Within HSE06+D3, Sn₈Ge(SCN)₇NSF₈ in Cm is found to have a volume of 19.6 Å³ per atom.

Within r²SCANh, SrMg₄Hg₃Si₈P₁₆ in I4̄ is found to have a computed E_g (with SOC) of 2.10 eV, a density ρ of 3.65 g/cm^3 and a formation energy ΔE_cp relative to the most competing phases of 59 meV atom⁻¹.

Within r2SCAN meta-GGA, Sc5Zr5Ga6 in Amm2 is found to have a density ρ of 5.48 g/cm^3, a formation energy ΔE_cp relative to the most competing phases of 35 meV atom⁻¹, an atomisation energy per atom of 4.66 eV per atom and a D(E_F) of 0.92 per eV per atom.

Sb₈Te₉ in R3̄m was studied in HSE06 hybrid DFT, where its computed band-gap energy equals 0.00 eV.

Sr₇Cu₈TiO₁₆ in I4/mmm was studied in r²SCAN+U, where its computed band-gap energy equals 0.00 eV.

ordered HgTe₀.₂₅Se₀.₇₅ in Pmm2 was studied in r²SCAN+rVV10, where its volume equals 30.4 Å³ per atom.

Ti5GaSb2 in I4/mcm was studied in r2SCAN meta-GGA, where its computed band-gap energy equals 0.00 eV.

Within r2SCAN meta-GGA, Ti₃GaC (100) in Pm3̄m is found to have a surface formation energy of 1.97 J m⁻².

Within r2SCAN meta-GGA, the (10-1) surface of Mg16Ti7SnO32 in C2 is found to have a surface formation energy of 2.05 J m⁻².

F at an interstitial site (Fᵢ) in Lu₂Ge₂O₇ in C2/m was studied in r2SCAN meta-GGA (remark: may include the filling of a band), where its E_bind (single F interstitial) equals 0.63 eV.

Within r2SCAN meta-GGA, NaCuZrSe₃ in Pnma is found to have a volume of 22.5 Å³ per atom.

Hg11Cd12CrO24 in Cm was studied in r2SCAN meta-GGA, where its density ρ equals 8.47 g/cm^3, its formation energy ΔE_cp relative to the most competing phases equals 85 meV atom⁻¹ and its atomisation energy per atom equals 2.74 eV per atom.